First-principles data

Formula & Symmetry & Theory & Remark & Energy of formation [eV per atom] \\
\hline
In4AsP2Te & Cmmm & MS0 & - & -0.01 \\
Ca$_{3}$Pt$_{4}$Zn & #139 & PET-OMAD-S (machine-learned potential) & - & -0.64 \\
MoPd$_{6}$Al & #123 & rev-vdW-DF2 & doubtful: it includes the strain energy of another functional's geometry & -0.34 \\
In2ZrN2 & R-3m & r2SCAN+rVV10 & doubtful: it includes the strain energy of another functional's geometry & -0.76 \\
IrRu$_{3}$ & #194 & revTPSS & doubtful: it includes the strain energy of another functional's geometry & -0.05 \\
ordered Mg$_{2}$Sn$_{0.5}$Ge$_{0.5}$O$_{4}$ & #156 & r2SCAN+D3(BJ)-ATM & - & -2.42 \\
SrCaRhGa & #160 & r2SCAN+rVV10 & - & -0.50 \\
MgTaAu$_{2}$ & #123 & PBEsol & - & -0.29 \\
ordered Mg$_{0.5}$Cd$_{0.5}$Te & #31 & SevenNet-l3i5 (machine-learned potential) & - & -0.67 \\
Hf$_{4}$CN$_{3}$ & #139 & HSE06 & - & -1.65 \\
CuPt-ordered GaAlAs2 & R3m & RPA@r2SCAN & - & -0.55 \\
MgTi$_{2}$Ta & #65 & r2SCAN+SOC & doubtful: it includes the strain energy of another functional's geometry & 0.08 \\
LiAgCu & #156 & SevenNet-l3i5 (machine-learned potential) & - & 0.00 \\
In$_{5}$N$_{2}$P$_{2}$As & #44 & LDA & doubtful: it includes the strain energy of another functional's geometry & -0.07 \\
LaAuGaAl$_{2}$ & #44 & PBEsol & - & -0.67 \\
ordered Ta$_{0.5}$Nb$_{0.5}$TiC & #156 & PBEsol & - & -0.62 \\
Hf$_{3}$S$_{2}$Se$_{3}$Te & #156 & PBEsol & doubtful: it includes the strain energy of another functional's geometry & -1.32 \\
BaAgIn$_{2}$ & #160 & PET-OMAD-S (machine-learned potential) & - & -0.31 \\
Rb2SnF2Cl4 & C2/m & r2SCAN & - & -2.15 \\
SrCd$_{2}$O$_{3}$ & #164 & RPA@r2SCAN & - & -1.84 \\
Nb2MoS5Se & Cm & LDA & doubtful: it includes the strain energy of another functional's geometry & -1.28 \\
As1 Cl1 I2 Mg3 & Pm & r2SCAN & - & -1.23 \\
Ta$_{2}$NbB$_{6}$ & #191 & WC & - & -0.72 \\
ZnHfN$_{2}$ & #141 & PET-OMat-S (machine-learned potential) & - & -0.98 \\
ordered Sn$_{0.75}$Ge$_{0.25}$Te & #221 & PBEsol & - & -0.22 \\
Ga$_{3}$AlBAs$_{5}$ & #44 & r2SCAN & - & -0.30 \\
TiMo$_{2}$Al & #216 & vdW-DF-cx & doubtful: it includes the strain energy of another functional's geometry & -0.18 \\
Ti$_{4}$AlAsN$_{2}$ & #187 & LDA & doubtful: it includes the strain energy of another functional's geometry & -1.61 \\
BaCuAgSnS$_{3}$Se & #1 & SOGGA & - & -0.75 \\
VNIBr$_{3}$ & #2 & PET-MAD-S 1.6+D3(BJ) (machine-learned potential) & - & -0.70 \\
VNi$_{2}$Si$_{2}$ & #127 & LAK & doubtful: it includes the strain energy of another functional's geometry & -0.34 \\
MoMnAl & #107 & MACE-MPA-0 (machine-learned potential) & - & -0.25 \\